According to r2SCAN on HSE06 geometries, F on O's site next to F on O's site in θ-Al2O3 (space group C2/m) (charge -1, spin 1/2, on the O site with 3 Al at a mean 1.83 Å and the O site with 3 Al at a mean 1.79 Å, about C1 symmetry, nucleus: Al with 2 O at 1.83 to 1.87 Å, 1 F at 1.98 Å and 1 Al at 2.46 Å, with the most spin) (remark: the sign means little, as η is near 1) has a quadrupole coupling constant C$_{Q}$(²⁷Al) of 18.7 MHz. According to r2SCAN on HSE06 geometries, a Tc atom occupying an Al lattice site in aluminum nitride (charge +2, spin 1, about C3v symmetry, nucleus: Al with 4 N at 1.86 to 1.96 Å, 3.18 Å from the atom with the most spin, mean of 6 alike) has a quadrupole coupling constant C$_{Q}$(²⁷Al) of 7.76 MHz and an integrated spin magnetization in the atom's Voronoi volume of 0.010 electrons.